Calculated properties

Crystal & Symmetry & Case & Method & Remark & Result \\
\hline
AlP & F-43m & in shear on (111) along [-1-12], other stresses relaxed & DFT (PBEsol) & past the first instability in r2SCAN & shear component of the Cauchy stress at an imposed shear strain of 28% 12.2 GPa; shear component of the Cauchy stress at an imposed shear strain of 29.6% 12.2 GPa; shear component of the Cauchy stress at an imposed shear strain of 31.5% 12.1 GPa; shear component of the Cauchy stress at an imposed shear strain of 35% 10.7 GPa \\
InP & F$\bar{4}$3m & ordered Si-for-P substitution (1 per 8 P sites), In$_8$P$_7$Si (F$\bar{4}$3m), uncharged cell, pure shear stress on (111) along [11$\bar{2}$], other stresses zero & DFT (PBEsol) & - & shear component of the Cauchy stress at an imposed shear strain of 36.8% 3.63 GPa; shear component of the Cauchy stress at an imposed shear strain of 38.5% 3.48 GPa \\